First-principles data

compound & symmetry & functional & remark & result \\
\hline
Cd₂Zn₅O₇ & R3m & PBE & - & density 5.785 g/cm³; mean distance to the nearest neighbour 2.019 Å; lattice constant a 3.353 Å; lattice constant c 58.71 Å; mean distance from the Cd site to its 4 nearest neighbours 2.193 Å \\
brannerite-type CuV₂O₆ & C2/m & PBEsol & not the ground state & density 4.522 g/cm³; mean distance to the nearest neighbour 1.737 Å; lattice constant a 9.182 Å; lattice constant b 3.510 Å; lattice constant c 6.394 Å; β of the conventional cell 111.3 ° \\